Calculated properties

- amorphous InGaZnO4 (cooled at 270 K/ps), O atom (bonded to 2 Ga and 1 Zn; 2.63 Å from the defect) at interstitial H (charge +1; as a hydroxyl; nearest metals Ga at 2.3 Å, Zn at 2.5 Å, Zn at 2.6 Å, Ga at 2.6 Å and Zn at 2.8 Å): LAK on r2SCAN geometries (remark: such values missed their lab check; a learned potential made the glass; includes a lasting rearrangement of the glass) ¹⁷O C_Q 4.39 MHz
- one CO molecule on a defect-free, unsupported hexagonal SiO$_{2}$ bilayer membrane, at the vdW adsorption minimum: r2SCAN+rVV10 COM distance from the sheet midplane 4.47 Å, angle between the line from the molecule's O to its C and the normal that points away from the sheet 62 degrees, Bader charge q of the molecule 0.00 e, minimum C(molecule)–O(membrane) separation 3.22 Å, shortest distance from the molecule's O to the sheet's O 3.24 Å, minimum C(molecule)–Si(membrane) separation 3.88 Å